DFT results

## β-Si3N4(0001) with 6.0 NH2 and 6.0 NH per nm², band of the N-H stretch of weakly hydrogen-bonded NH bonded to two Si (2 modes per cell) at the reacting site after the step N-H* + N-Hf(NH2)3* → (N)2Hf(NH2)2* + NH3 (earlier: HfCl4 binds at N-H and loses Cl as HCl, then NH3 replaces the grafted group's Cl with NH2, releasing HCl (three times)), 1.5 nm² cell
PBEsol results
remark: the product may have lower forms
average interatomic distance in the bonds that stretch: 1.033 Å

## bare amorphous InGaZnO$_4$, band of the Ga-C stretch of CH3 bonded to Ga (one mode per cell) at the reacting site after the step AlMe2* → AlMe* + Me* (earlier: AlMe3 monomer dissociates at its bond to Me), 1.2 nm² cell
rev-vdW-DF2 results
remark: one small patch, and a learned potential made the glass; the product may have lower forms
average interatomic distance in the bonds that stretch: 1.945 Å

## low-cristobalite SiO$_2$(101) (single-silanol coverage: 4.9 nm⁻²), band of the O-H stretch of OH bonded to Si (one mode per cell) at the reacting site before the step Zr-O-H* + HfCl4 → Zr-O-HfCl3* + HCl (earlier: ZrCl4 binds at O-H and loses Cl as HCl, then H2O replaces the grafted group's Cl with OH, releasing HCl (three times)), 1.6 nm² cell
r2SCAN+rVV10 results
average interatomic distance in the bonds that stretch: 0.963 Å
Cartesian spring constant between the bonded atoms along the internuclear axis: 49.3 eV/Å²

## Si(100)-(2×1)-H phase with all dimers doubly occupied as H–Si–Si–H, band of the O-C stretch of CH3 bonded to O (mixed with the C-C stretch of CH2 bonded to C and Si; 3 modes per cell) at the reacting site after the step Si-H* + Si(nPr)(OMe)3 → Si-Si(nPr)(OMe)2* + MeOH, 1.2 nm² cell
r2SCAN+rVV10 results
remark: the product may have lower forms
average interatomic distance in the bonds that stretch: 1.421 Å
Cartesian spring constant between the bonded atoms along the internuclear axis: 20.5 eV/Å²
relative weight of the specified vibration in the band: 52 %

## α-Al$_2$O$_3$(1-102) (hydroxylated, terminal OH: 4.1 nm⁻², bridging OH: 4.1 nm⁻²), band of the antisymmetric Si-C stretch of CH3 bonded to Si (mixed with the rock of CH3 bonded to Si; one mode per cell) at the reacting site after the step O-H* + SiMe3(NMe2) → O-SiMe3* + HNMe2, 1.2 nm² cell
rev-vdW-DF2 results
remark: the product may have lower forms
average interatomic distance in the bonds that stretch: 1.879 Å

## bare Mo(110), band of the antisymmetric C-H stretch of CH3 bonded to three Mo (the lower in wavenumber of 2 such; one mode per cell) at the reacting site after the step NMe2* → NMe* + CH3* (earlier: NMe2 is adsorbed alone), 1.1 nm² cell
PBEsol results
remark: the product may have lower forms
average interatomic distance in the bonds that stretch: 1.137 Å

## hydroxylated m-HfO$_2$(-111) surface (OH coverage: 2.3 nm⁻² terminal, 2.3 nm⁻² bridging), band of the Hf-O stretch of OH bonded to Hf (mixed with the torsion of OH bonded to Hf; one mode per cell) at the reacting site before the step O-H* + GaEt3 → O-GaEt2* + C2H6, 1.3 nm² cell
PBEsol results
average interatomic distance in the bonds that stretch: 2.049 Å